First-principles data

At the revTPSS level, lanthanum manganese phosphide (LaMn2P2) [I4/mmm] shows a density of 6.35 g/cm³ and a states at Fermi level of 0.43 per eV per atom.
At the r2SCAN+rVV10 level, cesium barium fluoride (CsBaF3) [R3c] shows a density of 4.50 g/cm³, an energy above competing phases of 72 meV/atom and a cohesive energy of 4.76 eV/atom.
At the r2SCAN level, molybdenum manganese arsenide (MoMnAs2) [P2_1/m] shows a density of 7.52 g/cm³, an energy above competing phases of 11 meV/atom, a cohesive energy of 4.02 eV/atom and a states at Fermi level of 0.20 per eV per atom.
According to r2SCAN, Sc4AuCd3 [P4/mmm] has a density of 7.00 g/cm³, an energy above competing phases of 11 meV/atom, a cohesive energy of 3.30 eV/atom and a states at Fermi level of 0.75 per eV per atom.
According to r2SCAN, zirconium niobium carbide (ZrNbC2) [R-3m] has a density of 7.15 g/cm³, an energy above competing phases of -4 meV/atom, a cohesive energy of 7.67 eV/atom and a states at Fermi level of 0.31 per eV per atom.
According to r2SCAN+U+rVV10, VReOF5·4H2O [P21] has a density of 3.90 g/cm³ and an energy above competing phases of 55 meV/atom.
According to r2SCAN+U, Y2W2O7 [C2/m] has a density of 7.98 g/cm³ and an energy above competing phases of 52 meV/atom.
According to r2SCAN, YNiAl2 [Cmcm] has a density of 4.72 g/cm³, an energy above competing phases of -39 meV/atom, a cohesive energy of 4.67 eV/atom and a states at Fermi level of 0.38 per eV per atom.
At the r2SCAN level, rubidium strontium chloride (Rb2SrCl4) [Pbam] shows a density of 2.75 g/cm³, an energy above competing phases of 5 meV/atom and a cohesive energy of 3.71 eV/atom.
According to r2SCAN+U, aluminum vanadium oxide (Al2VO5) [C2/c] has a density of 3.46 g/cm³ and an energy above competing phases of 321 meV/atom.
According to r2SCAN+rVV10, barium strontium oxide (BaSr4O5) [R-3m] has a density of 5.32 g/cm³, an energy above competing phases of 14 meV/atom and a cohesive energy of 5.41 eV/atom.
At the r2SCAN level, La2Ni3P4 [P-4m2] shows a density of 6.40 g/cm³, an energy above competing phases of 21 meV/atom, a cohesive energy of 5.02 eV/atom and a states at Fermi level of 0.39 per eV per atom.
At the r2SCAN level, Sr2CaTeO6 [P21/c] shows a density of 5.23 g/cm³, an energy above competing phases of -39 meV/atom and a cohesive energy of 5.12 eV/atom.
At the r2SCAN level, Ba3SrI8 [Pm] shows a density of 4.93 g/cm³, an energy above competing phases of 10 meV/atom and a cohesive energy of 3.54 eV/atom.
According to r2SCAN+rVV10, SiTeS [P-1] has a density of 3.48 g/cm³ and a cohesive energy of 3.84 eV/atom.
At the r2SCAN+U level, manganese tin oxide (MnSnO3) [R3c] shows a density of 6.23 g/cm³ and an energy above competing phases of 14 meV/atom.